1. WNi2Cu (110) surface [P4/mmm], 5.6 Å slab: MS0 (remark: doubtful: it includes the strain energy of another functional's geometry) specific surface energy 2.7 J m-2
2. Cd2ZnSe3 (010) surface [Imm2], 6.3 Å slab: DFT-r2SCAN specific surface energy 0.4 J m-2
3. Cd5S2Se3 (11-20) surface [R3m], 8.5 Å slab: vdW-DF3-opt2 (remark: doubtful: it includes the strain energy of another functional's geometry) specific surface energy 0.4 J m-2
4. BeZnS2 (100) surface [Pna2_1], 12.4 Å slab: r²SCAN+D3(BJ) specific surface energy 0.7 J m-2
5. RhCoCu2Al6 (11-20) surface [P3m1], 4.1 Å slab: DFT-PBEsol specific surface energy 1.6 J m-2
6. CoPtNi3 [I4mm], (110) surface, 3.6 Å film: DFT-HSE06 (remark: doubtful: it includes the strain energy of another functional's geometry) specific surface energy 1.7 J m-2
7. SnSb3 (10-11) surface [R-3m], 12.3 Å slab: DFT-PBEsol (remark: doubtful: the cells may differ in a second way, such as a distortion that only some of them made, so their differences needn't come from the stated change) specific surface energy 0.4 J m-2
8. Ba4InO [I41/a], (001) surface, 4.5 Å film: DFT-r2SCAN specific surface energy 0.3 J m-2
9. In2GaAlTe4 [I-42m], (100) surface, 4.1 Å film: DFT-PBEsol specific surface energy 0.3 J m-2
10. La2Rh2In (100) surface [P4/mbm], 7.6 Å slab: r²SCAN+SOC specific surface energy 1.0 J m-2
11. Ga4AlAsSb4 (010) surface [Cm], 4.3 Å slab: DFT-PBEsol specific surface energy 0.5 J m-2
12. YTaIr2Sb2 (110) surface [Pmn2_1], 12.0 Å slab: DFT-HSE06 (remark: doubtful: it includes the strain energy of another functional's geometry) specific surface energy 1.9 J m-2
13. In2Au2Sn (010) surface [P2_1/m], 9.4 Å slab: HISS+SOC (remark: doubtful: it includes the strain energy of another functional's geometry) specific surface energy 0.8 J m-2
14. Ti2Ta5 [I4/mmm], (100) surface, 8.2 Å film: EAM (force field) specific surface energy 2.1 J m-2
15. tin disulfide (110) surface [I-42d], 8.1 Å slab: DFT-HSE06 specific surface energy 0.6 J m-2
16. Sr2IrZn [R3m], (11-20) surface, 10.8 Å film: DFT-r2SCAN specific surface energy 0.7 J m-2
17. ZnBr2 [I-42d], (110) surface, 6.1 Å film: SOGGA (remark: doubtful: it includes the strain energy of another functional's geometry) specific surface energy 0.2 J m-2
18. Ti4WRu3 [P4/mmm], (110) surface, 10.8 Å film: DFT-HSE06 (remark: doubtful: it includes the strain energy of another functional's geometry) specific surface energy 3.1 J m-2
19. Mg5ZnGa6 (001) surface [Immm], 19.0 Å slab: N12 (remark: doubtful: it includes the strain energy of another functional's geometry) specific surface energy 0.9 J m-2
20. CrIr (110) surface [P4/mmm], 16.8 Å slab: DFT-r2SCAN (remark: doubtful: it includes the strain energy of another functional's geometry) specific surface energy 2.6 J m-2
21. ZrCoSi (010) surface [P2_1/m], 5.7 Å slab: DFT-HSE06 (remark: doubtful: it includes the strain energy of another functional's geometry) specific surface energy 2.6 J m-2
22. HgZn2SSe2 (100) surface [I-4m2], 8.0 Å slab: DFT-PBEsol specific surface energy 0.3 J m-2
23. Pt5Ni4Cu [P4/mmm], (110) surface, 7.6 Å film: r²SCAN+rVV10 specific surface energy 2.6 J m-2
24. Ca6GaAl [I4/mmm], (100) surface, 5.2 Å film: MACE-MPA-0 (machine-learned potential) specific surface energy 0.5 J m-2